First-principles data

Q: What does r2SCAN+rVV10 with HSE06 band edges give for a Ta2Se(001) contact to ZnSb(010) (remark: this method failed a lab check: a barrier's change between two metals on one substrate)?
A: The Schottky barrier to the conduction band is 0.16 eV and the Schottky barrier to the valence band is 0.42 eV.

Q: What does r2SCAN+rVV10 with HSE06 band edges give for Pnma SnS(100) on P-4m2 Ga2AsP(100) [zincblende (110)] (remark: this method missed its lab check)?
A: The valence-band offset (SnS minus Ga2AsP) is -0.06 eV.

Task: estimate the DFT (r2SCAN) result for Ti3Cu4 (I4/mmm).
Answer: electron count per formula unit in the interstitial region 0.24

Task: estimate the HSE06 with spin–orbit coupling result for AsTeSe3 (P2_1/m).
Answer: thermoelectric power of the undoped crystal along its least conducting principal axis at 300 K 1 μV/K, thermoelectric power of the undoped crystal along its least conducting principal axis at 600 K 2 μV/K and thermoelectric power of the undoped crystal along its least conducting principal axis at 900 K 6 μV/K